Simulation summary

With HSE06 hybrid DFT, we obtain for beryllium-vacancy-assisted migration of beryllium-site copper in wurtzite beryllia (path: the lowest for long-range travel within one plane, charge -2) (remark: not checked against measurements) a migration barrier of 1.97 eV.
Calculations on a B atom (in BCl2; bonded to 2 Cl, and to 3 Mo of the surface) of the adsorbed product of the step BCl3 → BCl2* + Cl* on bare Mo(110) surface (θ = 0.89 nm⁻²) with r²SCAN ΔSCF on r²SCAN+rVV10 geometries (remark: not checked against measurements; the product may have lower forms) yield a core-level B 1s binding-energy shift (relative to B bonded to 3 Cl in gaseous BCl3, after adding the adsorbate-free surface's work function) of -5.68 eV, an initial-state part of the B 1s shift (relative to B bonded to 3 Cl in gaseous BCl3, after adding the adsorbate-free surface's work function) of -1.98 eV and a final-state (screening) part of the B 1s shift (relative to B bonded to 3 Cl in gaseous BCl3, after adding the adsorbate-free surface's work function) of -3.70 eV.
With r²SCAN+rVV10, we obtain for gaseous AlFBr2 a dimerisation energy (per dimer, negative if bound) of -2.03 eV.
With r²SCAN+rVV10, we obtain for the tetragonal polymorph of HfO2 (P42/nmc) with 6.25% of its cation sites taken by Gd and 6.25% by Nb (zero external stress, random alloy modelled by one Hf28Gd2Nb2O64 SQS) (remark: this method missed its lab check; the tetragonal cell is distorted, and is tetragonal only on average; linear only in small fields) a mean static permittivity (at fixed strain) of 40.4, a lowest principal static permittivity (at fixed strain) of 20.5, a middle principal static permittivity (at fixed strain) of 49.9 and a highest principal static permittivity (at fixed strain) of 50.9.
Calculations on a missing arsenic atom in aluminum arsenide (q = -1) with r2SCAN meta-GGA (remark: such values missed their lab check, which had only other elements) yield an initial-state Al 2p binding-energy shift from the perfect crystal (mean over 4 atoms 2.1 Å from the defect's centre) of -0.24 eV and an initial-state Al 2p binding-energy shift from the perfect crystal (mean over 4 atoms 4.8 Å from the defect's centre) of -0.39 eV.
Calculations on K/1H-MoSe2 free-standing monolayer with one Se2 double vacancy, both Se atoms of a column removed (one K atom) with rev-vdW-DF2 on r²SCAN+rVV10 geometries (remark: not checked against measurements; the highest hop lies on one face, not in the crossing; assumes that the spin changes freely) yield a barrier to pass through the sheet from where it lands of 5.16 eV.
With HSE06//r²SCAN+rVV10, we obtain for the removal of one surface atom as TiBr4(g) on initially bare rutile TiO2(110), after replacing 3.5 O per nm² by 2 Br each (1.15 nm² cell) (remark: not checked against measurements; an upper bound; sensitive to the slab's thickness) a removal energy (at the easiest site found, with any ligands taken from the surface) of 0.86 eV.
With HISS, we obtain for a missing gallium atom in monoclinic IGZO (space group No. 10) (cation-ordered cell, M = 1 μB at charge -2, M = 0 μB at charge -3) (remark: one charge is never the lowest (negative U); the same atoms are lower as another defect) a mass-weighted displacement ΔQ between the charge states (-2/-3) of 3.91 amu^½ Å and a largest displacement of an atom between the charge states (-2/-3) of 0.20 Å.
Calculations on gaseous BBr3(py) (name: tribromo(pyridine)boron) with ωB97X-D3(BJ) yield a shortest B-Br distance (center to ligand) of 1.987 Å, a longest B-Br distance (center to ligand) of 1.997 Å, a B-N distance of 1.612 Å, a smallest Br-B-Br angle of 111 degrees, a largest Br-B-Br angle of 112 degrees and a smallest Br-B-N angle of 106 degrees.
Calculations on a C atom (in C13H17HfO; bonded to 3 H and O) of the adsorbed product of the step O-H* + Hf(MeCp)2Me(OMe) → O-Hf(MeCp)2(OMe)* + CH4 on hydroxylated α-Al2O3(0001) (15.3 bridging OH/nm²) (θ = 0.73 nm⁻²) with r²SCAN+rVV10 (remark: the product may have lower forms) yield a shortest bond length C-H of 1.09 Å, a longest bond length C-H of 1.10 Å, a bond length C-O of 1.39 Å and a height above the adsorbate-free surface's top heavy atom of 3.0 Å.
Calculations on nitrogen-site boron in aluminum nitride (q = -2) with PBEsol (partly with r²SCAN force constants) + T-matrix (remark: not checked against measurements; the defect's scattering is probably a little low; a weak resonance can come from the cell's size; the change in the bonds probably reaches beyond the atoms calculated) yield a resonant phonon-scattering frequency of 3.3 THz.
With HSE06 hybrid DFT, we obtain for silicon-site gold in β-silicon nitride (charge -2, spin 1/2, about C1 symmetry, nucleus: Si with 4 N at 1.65 to 1.75 Å, 3.17 Å from the atom with the most spin) a net spin on the atom (in its Voronoi cell) of 0.006 electrons, a net p spin on the atom (in its PAW sphere) of 0.001 electrons and a net d spin on the atom (in its PAW sphere) of 0.003 electrons.
Calculations on the reactant complex of the gas-phase protolysis SiH3N(CH3)2 + HCOOH → SiH2(N(CH3)2)(OCHO) + H2 (singlet spin state) with ωB97X-D3(BJ) yield a Si-H distance (bond that the reaction breaks) of 1.48 Å, a Si-H Mayer bond order (bond that the reaction breaks) of 0.96, a H-O distance (bond that the reaction breaks) of 1.02 Å, a H-O Mayer bond order (bond that the reaction breaks) of 0.88, a Si-O distance (bond that the reaction forms) of 3.17 Å and a Si-O Mayer bond order (bond that the reaction forms) of 0.04.
Calculations on the gas-phase dissociative electron attachment e⁻ + SiMe(OH)3 → SiMe(OH)2⁻ + OH with ωB97M-V//ωB97X-D3(BJ) (remark: not checked against measurements) yield a thermochemical threshold energy at 0 K of 4.71 eV.
Calculations on gaseous Mo(C2H4)(CO)3 (name: tricarbonyl(ethylene)molybdenum) with binary-encounter-Bethe (BEB) theory on Hartree-Fock orbitals with an ωB97M-V threshold (remark: not checked against measurements; Hartree-Fock's electronic state may differ from DFT's) yield a total electron-impact ionization cross section at 50 eV of 17.0 Å², a total electron-impact ionization cross section at 70 eV of 18.4 Å², a total electron-impact ionization cross section at 100 eV of 18.3 Å², a total electron-impact ionization cross section at 200 eV of 15.1 Å², a total electron-impact ionization cross section at 500 eV of 9.17 Å² and a total electron-impact ionization cross section at 1000 eV of 5.63 Å².
With ωB97M-V/SMD//B3LYP-D4 with 12 explicit outer waters, we obtain for aqueous [GeF(OH)5]²⁻ (octahedral, singlet) a total intrinsic atomic orbital charge on the outer waters of -0.67 e.